According to PBEsol, tetragonal CdMg2 (I4/mmm) (wavelength: 633, thickness: 10) has a minimum ħω_p over polarizations of 8.38 eV, an ω_p,mid/ω_p,max (principal values) of 0.95, a R at 633 nm of 91 %, a plasmonic figure of merit −ε′/ε″ at 633 nm of 3.63, a lightness index L* of 97 and a CIELAB red–green component of 0.00.

According to PBE, BaSrMg4 (P63mc) (wavelength: 633, thickness: 10) has a minimum ħω_p over polarizations of 2.49 eV, a R at 633 nm of 64 %, a plasmonic figure of merit −ε′/ε″ at 633 nm of 0.84, a lightness index L* of 84, a CIELAB red–green component of -1 and a b* of 1.